DFT (PBE) run on Li8SO3 (Pm-3m) finished: density = 1.877 g/cm³, mean distance to the nearest neighbour = 2.111 Å, lattice constant a = 4.931 Å, mean distance from O to its 8 nearest neighbours = 2.098 Å, mean distance from S to its 8 nearest neighbours = 2.257 Å
BLYP run on ordered Cd0.875Zn0.125Se (P3m1), Ag_Cd defect (site 5 of 7), 1 in 21 (remark: doubtful) finished: net spin moment of the cell = 0.427 μB, largest spin moment on one atom = 0.070 μB
DFT (PBE) run on MgZn3O4 (P-43m), Cu substituting for Zn, 1 in 12 finished: net spin moment of the cell = 1 μB, largest spin moment on one atom = 0.574 μB
DFT (PBE) run on Hf2S (P6_3/mmc), Se_S defect, 1 in 8 finished: lattice constant a = 3.394 Å, lattice constant c = 11.89 Å, mean distance from the doped site to its 6 nearest neighbours = 2.703 Å, change in volume per atom = 0.980 %
DFT (LDA) run on scheelite-type PbWO4 (I41/a), (001) surface, 8.7 Å film finished: mean distance to the nearest neighbour = 1.906 Å, distance between the film's outermost nuclei = 7.556 Å, shortest distance between two atoms = 1.756 Å
DFT (PBEsol) run on SiO2 (P2_1), (1 0 0) slab, 4.4 Å film finished: surface energy = 0.55 J/m2; vs measured: SiO2 (amorphous): mean surface energy = 0.259 J/m² (296 K, surface in air, HF solution calorimetry)
SevenNet-0 (machine-learned potential) run on AuCuSn2 (P-3m1) finished: shear modulus (Hill average) = 14.56 GPa, Young's modulus (Hill average) = 41.05 GPa, elastic constant C11 = 93.54 GPa, elastic constant C12 = 73.80 GPa, elastic constant C13 = 60.29 GPa, elastic constant C33 = 102.6 GPa
PBE+D3(BJ) run on ordered Cd0.5Hg0.5Te (P3m1), (11-20) slab, 6.9 Å film (remark: doubtful: it includes the strain energy of another functional's geometry) finished: surface energy = 0.38 J/m2